Calculated properties

According to PBEsol, CdIn2 in Fm-3m has a bulk modulus K of 43 GPa. According to PBEsol, rock salt HgS has a bulk modulus K of 82 GPa. In experiments on HgS (cinnabar), the bulk modulus is 19.4 GPa (isothermal, powder XRD). At the PBEsol level, alpha-LiAlO2 ([0001]–[1-100] shear strain: +3.38%) shows a bulk modulus K of 147 GPa. At the PBEsol level, rock-salt TiN in Fm-3m shows a bulk modulus K of 302 GPa. In the lab, it shows a bulk modulus of 318 GPa (rock-salt).